## amorphous Al2O3 with 7.2 OH/nm², MoO2Cl2 adsorbed on a full inhibitor layer of trimethoxy(phenyl)silane (bound by SiPh(OMe)3 + H* → SiC8H11O2* + CH4O; 1.8 per nm²), 1.11 nm² supercell
HSE06-D3(BJ)//r²SCAN+rVV10 results
remark: not checked against measurements; one patch of a glass that a learned potential made; the slab has a lower form
energy change on adsorption of the intact molecule (negative if bound): -0.93 eV

## bare Co(0001), reaction Si(nPr)(OMe)3 → Si(nPr)(OMe)2* + OMe* (Si(nPr)(OMe)3 = trimethoxy(propyl)silane), 1.47 nm² cell, gas at 10 Pa
transition-state theory on r²SCAN+rVV10 results
remark: this method missed its lab check on sticking probabilities; a higher saddle may lie on the way; a lower path may exist; the product can fall back, so it assumes a further step that takes 1 s
common logarithm of the net per-site reaction rate in s⁻¹ at 150 °C, competition from other reactions ignored: 0.8
common logarithm of the net per-site reaction rate in s⁻¹ at 250 °C, competition from other reactions ignored: -1.3
common logarithm of the net per-site reaction rate in s⁻¹ at 350 °C, competition from other reactions ignored: -3.6
common logarithm of the net per-site reaction rate in s⁻¹ at 450 °C, competition from other reactions ignored: -5.3

## clean (111) facet of Cu, reaction Ru(acac)2(CO)2 → Ru(acac)(CO)2* + acac* (Ru(acac)2(CO)2 = bis(acetylacetonato)dicarbonylruthenium) at a full inhibitor layer of aniline (bound by aniline → C6H6N* + ½ H2; 5.4 per nm²), less one molecule per cell,, surface cell area 1.48 nm², p = 10 Pa
transition-state theory on optB88-vdW//r²SCAN+rVV10 results
remark: not checked against measurements; a higher saddle may lie on the way; a product has no bond to the surface, and might desorb; a surface atom is drawn up, over an unknown barrier; an unconfirmed saddle; the inhibitors move aside, over an unknown barrier; the product can fall back, so it assumes a further step that takes 1 s; with estimated vibrations
common logarithm of the net per-site reaction rate in s⁻¹ at 150 °C, competition from other reactions ignored: -26.2
common logarithm of the net per-site reaction rate in s⁻¹ at 250 °C, competition from other reactions ignored: -23.9
common logarithm of the net per-site reaction rate in s⁻¹ at 350 °C, competition from other reactions ignored: -22.3

## clean (110) facet of W, NH3 adsorbed on a full inhibitor layer of butanethiol (bound by BuSH → C4H9S* + ½ H2; 6.1 per nm²), surface cell area 1.48 nm², p = 10 Pa
transition-state theory on optB88-vdW//r²SCAN+rVV10 results
remark: r2SCAN+rVV10 missed its lab check on layers' densities and losses; includes a rearrangement of the surface
common logarithm of the fraction of sites occupied by the intact molecule at equilibrium at 250 °C, disregarding reactions: -12.0

## OH/H-terminated Si0.5Ge0.5(100) (Si-OH and Ge-H on every dimer, alternating from side to side along the row), reaction MoF6 → MoF6* (in which the surface's Si-Ge bond parts), 1.22 nm² supercell
rev-vdW-DF2//r²SCAN+rVV10 results
remark: not checked against measurements; one random arrangement of the alloy; other bonds change too; the path was followed in a higher electronic state
ΔEr for forming the adsorbed products from the non-interacting reactants: -1.43 eV

## β-Si3N4(0001) with 6.0 Si-H/nm² and 6.0 NH/nm², bis(ethylcyclopentadienyl)ruthenium adsorbed, 1.50 nm² supercell
r²SCAN+rVV10 results
shortest carbon–hydrogen distance, from the molecule to the surface: 2.45 Å
Bader net charge of the adsorbate: -0.01 e

## amorphous TiO2 with 4.1 OH/nm², reaction [C5H7O2]* + TiCl4 → Cl* + [C5H7O2]TiCl3* at a full inhibitor layer of acetylacetone (enol) (bound by Hacac + OH* → C5H7O2* + H2O; 2.0 per nm²), less one molecule per cell,, surface cell area 1.46 nm², p = 10 Pa
transition-state theory on rev-vdW-DF2//r²SCAN+rVV10 results
remark: not checked against measurements; from a constrained structure, not a true saddle; one patch of a glass that a learned potential made; the product can fall back, so it assumes a further step that takes 1 s; with estimated vibrations
common logarithm of the net per-site reaction rate in s⁻¹ at 150 °C, competition from other reactions ignored: -11.0
common logarithm of the net per-site reaction rate in s⁻¹ at 250 °C, competition from other reactions ignored: -11.5
common logarithm of the net per-site reaction rate in s⁻¹ at 350 °C, competition from other reactions ignored: -11.8

## amorphous HfO2 with 6.7 OH/nm², reaction O-H* + Mo(NtBu)2(NMe2)2 → O-Mo(NtBu)(NHtBu)(NMe2)2* (Mo(NtBu)2(NMe2)2 = bis(tert-butylimido)bis(dimethylamido)molybdenum), 2.39 nm² supercell
HSE06-D3(BJ)//r²SCAN+rVV10 results
remark: r2SCAN+rVV10 missed its lab check on barriers; one patch of a glass that a learned potential made
barrier height measured from the adsorbed state: 0.56 eV
apparent barrier (transition state vs. separated reactants): -1.25 eV

## bare TiN(100), tricarbonyl(cycloheptatriene)molybdenum adsorbed on a full inhibitor layer of acetylacetone (enol) (bound by Hacac → C5H7O2* + ½ H2; 3.4 per nm²), less one molecule per cell,, 1.78 nm² cell
transition-state theory on optB88-vdW//r²SCAN+rVV10 results
remark: not checked against measurements; with estimated vibrations
150 °C rate constant for desorption as the intact molecule, as log10(k/s⁻¹): 11.8

## clean (110) facet of Mo, triisobutylaluminium adsorbed on a full inhibitor layer of aniline (bound by aniline → C6H6N* + ½ H2; 2.6 per nm²), less one molecule per cell,, surface cell area 1.54 nm², p = 10 Pa
transition-state theory on rev-vdW-DF2//r²SCAN+rVV10 results
remark: not checked against measurements; with estimated vibrations
common logarithm of the fraction of sites occupied by the intact molecule at equilibrium at 250 °C, disregarding reactions: -1.0

## amorphous SiO2 with 4.1 OH per nm², tetrakis(dimethylamido)hafnium adsorbed on a full inhibitor layer of (dimethylamino)dimethyl(octyl)silane (bound by SiMe2(nOct)(NMe2) + H* → SiC10H23* + C2H7N; 2.8 per nm²), less one molecule per cell,, 1.45 nm² cell
r²SCAN+rVV10 results
remark: not checked against measurements; a better pose may have been missed; one patch of a glass that a learned potential made; the reference layer relaxed to a lower form; the slab has a lower form
energy change on adsorption of the intact molecule (negative if bound): -0.87 eV

## Cu2O(100) with 5.6 bridging OH per nm² (a model of copper's native oxide), carrying the product of O-H* + MoO2(acac)2 → O-MoO2(acac)* + Hacac, reaction MoO2(acac)* + H2 → MoHO(OH)(acac)*, 1.43 nm² supercell
r²SCAN+rVV10 results
remark: not checked against measurements; the precursor's own reaction is doubtful
barrier height measured from the adsorbed state: 1.29 eV
apparent barrier (transition state vs. separated reactants): 1.17 eV
ΔEr for forming the adsorbed products from the non-interacting reactants: 0.25 eV

## amorphous WO3 with 4.1 OH per nm² (a model of tungsten's native oxide), H2O adsorbed on a full inhibitor layer of ethanol (bound by EtOH + OH* → C2H5O* + H2O; 3.4 per nm²), 1.46 nm² cell
HSE06-D3(BJ)//r²SCAN+rVV10 results
remark: r2SCAN+rVV10 missed its lab check on layers' densities and losses; one patch of a glass that a learned potential made
energy change on adsorption of the intact molecule (negative if bound): -0.49 eV

## clean (0001) facet of Ru, bis(cyclopentadienyl)dimethylhafnium adsorbed on a full inhibitor layer of 3-hexyne (bound by hexyne → C6H9* + ½ H2; 3.2 per nm²), 1.57 nm² supercell
optB88-vdW//r²SCAN+rVV10 results
remark: not checked against measurements
energy change on adsorption of the intact molecule (negative if bound): -0.82 eV

## clean (111) facet of Ir, full inhibitor layer of butanethiol (bound by BuSH → C4H9S* + ½ H2), in-plane cell area 1.59 nm², areal density of 5.7 molecules/nm²
optB88-vdW//r²SCAN+rVV10 results
remark: r2SCAN+rVV10 missed its lab check on layers' densities and losses
mean reaction energy, ΔE_rxn, per molecule: -1.68 eV

## bare cubic TaN(100), distorted, MoO2Cl2 adsorbed on a full inhibitor layer of aniline (bound by aniline → C6H6N* + ½ H2; 3.9 per nm²), less one molecule per cell,, 1.54 nm² cell
optB88-vdW//r²SCAN+rVV10 results
remark: not checked against measurements; its electronic state is in doubt; the ideal slab's distortion is peculiar to this cell
energy change on adsorption of the intact molecule (negative if bound): -5.42 eV

## hydroxylated rutile SnO2(110), with 4.7 terminal OH and 4.7 bridging OH per nm², reaction Ru(tmm)(CO)3 → Ru(tmm)(CO)2* + CO (Ru(tmm)(CO)3 = tricarbonyl(trimethylenemethane)ruthenium) at a full inhibitor layer of (dimethylamino)trimethylsilane (bound by SiMe3(NMe2) + H* → SiC3H9* + C2H7N; 2.3 per nm²), 1.29 nm² cell, gas at 10 Pa
transition-state theory on HSE06-D3(BJ)//r²SCAN+rVV10 results
remark: not checked against measurements; from a constrained structure, not a true saddle; its electronic state is in doubt; sensitive to the slab's thickness; with estimated vibrations
log10 of the forward rate constant from the adsorbed state (s⁻¹) at 250 °C: -34.4

## amorphous Ta2O5 with 4.7 OH/nm², reaction MoCl5 → MoCl4* + Cl* at a full inhibitor layer of butylphosphonic acid (bound by BuPO3H2 + OH* → PC4H10O3* + H2O; 4.7 per nm²), surface cell area 1.27 nm², p = 10 Pa
transition-state theory on HSE06-D3(BJ)//r²SCAN+rVV10 results
remark: not checked against measurements; from a constrained structure, not a true saddle; one patch of a glass that a learned potential made; the final products' energy is unknown; the slab has a lower form; with estimated vibrations
common logarithm of the net per-site reaction rate in s⁻¹ at 550 °C, competition from other reactions ignored: -29.0

## H-terminated Ge(100)-(2×1), one H per surface dimer atom, reaction MoOCl4 → MoOCl3* + Cl*, 1.28 nm² supercell
optB88-vdW//r²SCAN+rVV10 results
remark: not checked against measurements
ΔEr for forming the adsorbed products from the non-interacting reactants: -0.29 eV

## Si(100)-(2×1), with one NH2 and one H on each dimer, and every NH2 on the same side of the row, MoO2Cl2 adsorbed on a full inhibitor layer of butanethiol (bound by BuSH + NH2* → C4H9S* + NH3; 3.4 per nm²), 1.18 nm² cell
r²SCAN+rVV10 results
remark: not checked against measurements
energy change on adsorption of the intact molecule (negative if bound): -0.41 eV